First-principles data

Calculations on Au on Si's site next to Sn on Si's site in diamond cubic Si (space group Fd-3m) (charge 0, spin 1/2, about Cs symmetry, nucleus: Si with 4 Si at 2.35 to 2.37 Å, 2.36 Å from the atom with the most spin, mean of 2 alike) with r²SCAN on HSE06 geometries (remark: the isotropic part lacks core polarization) yield an isotropic ²⁹Si hyperfine coupling a of -15.8 MHz and an axial ²⁹Si hyperfine coupling b (A∥ = a + 2b) of -3.71 MHz.